DFT results

At the RPBE ΔSCF on r2SCAN+rVV10 geometries level, a C atom (bonded to O and W, and to Ti of the surface) of intact adsorbed W(CO)6 on pristine TiN (100) facet (surface coverage 0.86 nm⁻²) (remark: its lab check passed, but had no case like this) shows an EB(C 1s) (EF = 0, calibrated to one experimental line) of 284.53 eV.

According to PBEsol ΔSCF on r2SCAN+rVV10 geometries, a C atom (bonded to H, O and 2 C) of intact adsorbed iPrOH on bare cubic TaN(100), distorted (coverage 0.65 per nm²) (remark: its lab check passed, but had no case like this; the thin slab distorts; the surface is metastable, as it has a lower form; the slab is probably too thin, so it may be 0.4 eV off; the hole is probably overscreened in this small cell) has an EB(C 1s) (EF = 0, calibrated to one experimental line) of 287.63 eV.

At the r2SCAN ΔSCF on r2SCAN+rVV10 geometries level, a C atom (in C14H17Ru; bonded to H, 2 C and Ru; one of 4 alike) of reacted Ru(EtCp)2 (split into C14H17Ru (on Ir) and H (on Ir)) on bare Ir(111) (coverage 0.98 per nm²) (remark: its lab check passed, but had no case like this; other products may be lower; a charge-transfer final state, so the main line may lie higher) shows an EB(C 1s) (EF = 0, calibrated to one experimental line) of 284.53 eV.

At the PBEsol ΔSCF on r2SCAN+rVV10 geometries level, a C atom (in C5H10O2; bonded to 3 H and C; one of 3 alike) of reacted tBuCOOH (turned into C6H13O2 (with CH3 from the slab, on Si)) on α-cristobalite SiO2(101) with 2.4 OSiMe3 and 2.4 OH per nm² (coverage 0.61 per nm²) (remark: its lab check passed, but had no case like this; one of several forms of this termination; other products may be lower) shows a C 1s binding energy (referenced to the vacuum level of the adsorbate-free surface, calibrated to one measured line) of 289.83 eV.

At the PBEsol ΔSCF on r2SCAN+rVV10 geometries level, a C atom (in C6H18HfN3; bonded to 3 H and N; one of 6 alike) of the adsorbed product of the step O-H* + Hf(NMe2)4 → O-Hf(NMe2)3* + HNMe2 on GaAs(110) surface with every topmost Ga capped by one OH and every topmost As by one H (surface coverage 0.74 nm⁻²) (remark: its lab check passed, but had no case like this; the surface is metastable, as it has a lower form; the product may have lower forms) shows a C 1s binding energy (referenced to the vacuum level of the adsorbate-free surface, calibrated to one measured line) of 290.07 eV.

According to r2SCAN ΔSCF on r2SCAN+rVV10 geometries, a C atom (in C2H5; bonded to 2 H and C, and to Si of the surface) of reacted C2H4 (turned into C2H5 (with H from the slab, on Si)) on H–Si(110) (one Si–H bond per top-layer atom) (surface coverage 0.80 nm⁻²) (remark: other products may be lower) has a C 1s binding energy (referenced to the vacuum level of the adsorbate-free surface, calibrated to one measured line) of 288.57 eV.

At the PBEsol ΔSCF on r2SCAN+rVV10 geometries level, a C atom (in C8H10O2Ru; bonded to 2 H, C and Ru; one of 2 alike) of reacted tricarbonyl(2,3-dimethylbutadiene)ruthenium (split into C8H10O2Ru (on Mo and O) and CO (on Mo)) on Mo(110)-(2×1) with 0.5 ML of O in threefold hollow sites (surface coverage 0.89 nm⁻²) (remark: its lab check passed, but had no case like this; other products may be lower) shows an EB(C 1s) (EF = 0, calibrated to one experimental line) of 283.97 eV.

According to r2SCAN ΔSCF on r2SCAN+rVV10 geometries, a C atom (in C2H5; bonded to 2 H and C, and to Si of the surface) of reacted ZnEt2 (split into C2H5Zn (on N and Si) and C2H5 (on Si)) on clean β-Si3N4(0001) surface (surface coverage 0.67 nm⁻²) (remark: its lab check passed, but had no case like this; the surface is metastable, as it has a lower form; other products may be lower) has a C 1s binding energy (referenced to the vacuum level of the adsorbate-free surface, calibrated to one measured line) of 288.99 eV.

According to HSE06 ΔSCF on r2SCAN+rVV10 geometries, a C atom (bonded to 2 H and 2 C; one of 2 alike) of intact adsorbed butanal on monoclinic HfO2(-111) hydroxylated to 2.3 bridged and 2.3 terminal OH groups/nm² (surface coverage 0.76 nm⁻²) (remark: its lab check passed, but had no case like this; a bond of the surface opens) has a C 1s binding energy (referenced to the vacuum level of the adsorbate-free surface, calibrated to one measured line) of 289.70 eV.

At the r2SCAN ΔSCF on r2SCAN+rVV10 geometries level, a C atom (bonded to 2 N, and to O of the surface) of intact adsorbed 1,3-dimethylimidazol-2-ylidene on O(2×2)/Ru(0001) surface with hcp-site O at 1/4 ML coverage (surface coverage 0.99 nm⁻²) (remark: its lab check passed, but had no case like this; a bond of the surface opens) shows an EB(C 1s) (EF = 0, calibrated to one experimental line) of 287.80 eV.

According to HSE06 ΔSCF on r2SCAN+rVV10 geometries, a C atom (in CH3; bonded to 3 H, and to Si of the surface) of reacted CH2 (turned into CH3 (with H from the slab, on Si)) on Si0.5Ge0.5(100)-(2×1), with one H on each dimer atom (coverage 0.82 per nm²) (remark: one random arrangement of the alloy; other products may be lower) has a C 1s binding energy (referenced to the vacuum level of the adsorbate-free surface, calibrated to one measured line) of 288.76 eV.

According to PBEsol ΔSCF on r2SCAN+rVV10 geometries, a C atom (bonded to 3 H and C; 3.1 Å above the adsorbate-free surface's top heavy atom) of intact adsorbed Ru(EtCp)2 on clean α-Al2O3(0001) slab (surface coverage 0.73 nm⁻²) (remark: its lab check passed, but had no case like this) has a C 1s binding energy (referenced to the vacuum level of the adsorbate-free surface, calibrated to one measured line) of 290.23 eV.

At the r2SCAN ΔSCF on r2SCAN+rVV10 geometries level, a C atom (bonded to 3 H and C) of intact adsorbed HexSH on bare W(110) surface (surface coverage 0.88 nm⁻²) (remark: its lab check passed, but had no case like this; at best metastable, as a reacted form is lower) shows an EB(C 1s) (EF = 0, calibrated to one experimental line) of 284.47 eV.

At the r2SCAN ΔSCF on r2SCAN+rVV10 geometries level, a C atom (bonded to 3 H, and to Si of the surface) of intact adsorbed CH3 on Si-terminated bare CoSi2(111) surface (outermost trilayer Si-Co-Si) (surface coverage 0.91 nm⁻²) (remark: its lab check passed, but had no case like this) shows an EB(C 1s) (EF = 0, calibrated to one experimental line) of 283.17 eV.

At the r2SCAN ΔSCF on r2SCAN+rVV10 geometries level, a C atom (in C14H17Ru; bonded to H, 2 C and Ru; one of 4 alike) of reacted Ru(EtCp)2 (split into C14H17Ru (on Al and Ru) and H (on Ru)) on pristine RuAl (110) facet (surface coverage 1.00 nm⁻²) (remark: its lab check passed, but had no case like this; other products may be lower) shows an EB(C 1s) (EF = 0, calibrated to one experimental line) of 284.05 eV.

According to RPBE ΔSCF on r2SCAN+rVV10 geometries, a C atom (bonded to 3 H and Pt; C-Pt 2.05 Å; one of 2 alike) of intact adsorbed Pt(MeCp)Me3 on clean NiSi(010) slab (Miller indices referred to the Pnma cell with b shortest) (surface coverage 0.89 nm⁻²) (remark: its lab check passed, but had no case like this; the thin slab distorts; the surface is metastable, as it has a lower form; partly dissociated, with a bond stretched by over 18%; at best metastable, as a reacted form is lower) has an EB(C 1s) (EF = 0, calibrated to one experimental line) of 283.96 eV.